First-principles data

Calculations on Ge$_{4}$Si (I4/mmm, tetragonal) with BLYP yield a DOS within ~0.2 eV of E$_{F}$ of 0.392 states/eV per atom.
Calculations on Hf3C2F (P-3m1) with r²SCAN yield a DOS within ~0.2 eV of E$_{F}$ of 0.290 states/eV per atom.